Simulation summary

Q: What does r²SCAN+rVV10 give for a substitutional Cl impurity at the S site in Mo$_{3}$NbSSe$_{7}$ (P3m1, No. 156) (substitution level 1/4)?
A: The energy of substitution is 0.69 eV.

Q: What does r²SCAN+D3(BJ)-ATM give for a substitutional Re impurity at the Zn site in stannite ZnCu$_{2}$GeS$_{4}$ (substitution level 1/5)?
A: The energy of substitution is 3.72 eV.

Q: What does DFT (PBEsol) give for a substitutional Zr impurity at the W site in MoWGe$_{2}$Si$_{2}$ (Amm2, No. 38) (substitution level 1/6)?
A: The energy of substitution is -0.34 eV.

Q: What does MACE-MPA-0 (machine-learned potential) give for Ti at a substitutional site in Si-III (substitution level 1/64)?
A: The energy of substitution is 0.69 eV.

Q: What does PET-MAD-S 1.6 (machine-learned potential) give for a substitutional Si impurity at the Al site (14-fold site) in Al$_{2}$Cu$_{4}$TiSc (P4/mmm, No. 123) (substitution level 1/8)?
A: The energy of substitution is 0.43 eV.

Q: What does MACE-MPA-0 (machine-learned potential) give for As substituting for Al in Al2O3 (Pbcn) (1 in 16)?
A: The energy of substitution is 6.45 eV.

Q: What does r2SCAN meta-GGA give for a substitutional In impurity at the Ti site in AgTi$_{2}$ (I4/mmm, No. 139) (substitution level 1/18)?
A: The energy of substitution is -0.10 eV.

Q: What does DFT (PBEsol) give for a substitutional Pt impurity at the Mg site (3-fold site) in Mg$_{3}$BN$_{3}$ (P6$_{3}$/mmc, No. 194) (substitution level 1/24)?
A: The energy of substitution is 3.78 eV.

Task: estimate the r²SCAN+D3(BJ)-ATM+SOC result for a substitutional Cu impurity at the Mg site in MgCa$_{2}$Ba (P4/mmm, No. 123) (substitution level 1/8).
Answer: energy of substitution 0.48 eV

Task: estimate the optPBE-vdW result for a substitutional Mg impurity at the Sc site (11-fold site) in WSc$_{6}$Sb$_{2}$ (P31m, No. 157) (substitution level 1/18) (remark: doubtful: it includes the strain energy of another functional's geometry).
Answer: energy of substitution 0.88 eV

Task: estimate the DFT (PBEsol) result for Ni at a substitutional site in α-Ti (P6$_{3}$/mmc, No. 194) (substitution level 1/36).
Answer: energy of substitution -0.10 eV

Task: estimate the DFT-LDA result for a substitutional P impurity at the S site (site 4 of 5) in Zn$_{6}$Hg$_{2}$S$_{5}$Se$_{3}$ (P3m1, No. 156) (substitution level 1/15) (remark: doubtful: it includes the strain energy of another functional's geometry).
Answer: energy of substitution 2.37 eV

Task: estimate the vdW-DF-C09 result for a substitutional Sb impurity at the Ge site in Al$_{4}$Y$_{3}$Ge$_{2}$ (P31m, No. 157) (substitution level 1/6) (remark: doubtful: it includes the strain energy of another functional's geometry).
Answer: energy of substitution 0.42 eV

Task: estimate the DFT (PBEsol) result for a substitutional Mn impurity at the Cr site in CrV$_{3}$ (P4/mmm, No. 123) (substitution level 1/8).
Answer: energy of substitution -0.61 eV

Task: estimate the DFT (PBEsol) result for Li substituting for V (12-fold site) in V3B2 (P4/mbm) (1 in 18).
Answer: energy of substitution 2.12 eV

Q: What does BEEF-vdW give for a substitutional Se impurity at the P site (3-fold site) in InCdCsP$_{2}$ (C2/m, No. 12) (substitution level 1/12) (remark: doubtful: it includes the strain energy of another functional's geometry)?
A: The energy of substitution is -0.84 eV.

Q: What does SevenNet-0 (machine-learned potential) give for a substitutional S impurity at the Se site (site 2 of 4) in Zn$_{2}$Hg$_{5}$Se$_{7}$ (P1, No. 1) (substitution level 1/14)?
A: The energy of substitution is 0.09 eV.

Task: estimate the rVV10 result for a substitutional Nb impurity at the Hf site in Zr$_{2}$HfS$_{6}$ (R-3, No. 148) (substitution level 1/4) (remark: doubtful).
Answer: energy of substitution 2.12 eV

Q: What does AM05 give for a substitutional S impurity at the C site in Sc$_{3}$C$_{2}$ (P-3m1, No. 164) (substitution level 1/14) (remark: doubtful: it includes the strain energy of another functional's geometry)?
A: The energy of substitution is -3.24 eV.

Q: What does PET-OMat-S (machine-learned potential) give for a substitutional Zn impurity at the Cu site in Cu$_{2}$Au$_{4}$Sr$_{3}$ (C2/m, No. 12) (substitution level 1/6)?
A: The energy of substitution is -0.40 eV.

Task: estimate the HSE06 hybrid DFT result for a substitutional Pb impurity at the Ir site in IrTi$_{3}$O (Cmcm, No. 63) (substitution level 1/6).
Answer: energy of substitution 3.31 eV

Q: What does HSE06 hybrid DFT give for a substitutional Hf impurity at the Mg site in wurtzite MgTe (substitution level 1/18)?
A: The energy of substitution is 2.92 eV.

Q: What does N12 give for a substitutional Sn impurity at the Po site in Hg$_{2}$PoTe (P4/mmm, No. 123) (substitution level 1/8) (remark: doubtful: it includes the strain energy of another functional's geometry)?
A: The energy of substitution is 0.10 eV.

Task: estimate the DFT (PBEsol) result for a substitutional Ga impurity at the Au site in BiAu$_{4}$Ba (F-43m, No. 216) (substitution level 1/16).
Answer: energy of substitution -0.11 eV

Task: estimate the r2SCAN meta-GGA result for a substitutional Mn impurity at the In site in NaCl-type InAs (substitution level 1/16) (remark: doubtful).
Answer: energy of substitution -0.21 eV

Task: estimate the MACE-MPA-0 (machine-learned potential) result for a substitutional Cd impurity at the Ga site in GaIn$_{2}$Sb$_{3}$ (P2$_{1}$, No. 4) (substitution level 1/4).
Answer: energy of substitution 0.29 eV

Q: What does SCAN give for a substitutional Te impurity at the Se site in Pd$_{4}$LaSe$_{2}$ (P4$_{2}$/mnm, No. 136) (substitution level 1/8) (remark: doubtful: it includes the strain energy of another functional's geometry)?
A: The energy of substitution is -0.03 eV.

Task: estimate the DFT (PBEsol) result for a substitutional W impurity at the vanadium site in VTi$_{3}$C$_{2}$ (P6$_{3}$/mmc, No. 194) (substitution level 1/8).
Answer: energy of substitution -0.10 eV

Task: estimate the r²SCAN+SOC result for a substitutional Au impurity at the Ag site in AgAs$_{2}$ (P2$_{1}$/c, No. 14) (substitution level 1/8).
Answer: energy of substitution 0.06 eV

Q: What does r2SCAN meta-GGA give for Cu substituting for Ir in W3Mo3RuIr (R3) (1 in 4)?
A: The energy of substitution is 1.24 eV.

Q: What does PET-OMat-S (machine-learned potential) give for Ti substituting for Mo in NbMoCN (P-6m2) (1 in 8)?
A: The energy of substitution is -1.62 eV.

Q: What does r²SCAN+SOC give for a substitutional Sb impurity at the Mg site (site 3 of 3) in Zn$_{5}$Mg$_{3}$O$_{8}$ (R3m, No. 160) (substitution level 1/9)?
A: The energy of substitution is 6.48 eV.